Sr2BN2Br [R-3m] by r2SCAN meta-GGA → ΔH_f -1.6 eV/atom